CsMg₄P₃ (P4/mmm); PBEsol (remark: doubtful); conduction-band effective mass: 0.35 m_0
CdZn₄Se₂Te₃ (R3m); rMS-RPBEl; conduction-band effective mass: 0.10 m_0
BaCaS4 (P2/c); PBEsol; conduction-band effective mass: 0.61 m_0
TlLaTe₂ (R3m); PBEsol; conduction-band effective mass: 0.57 m_0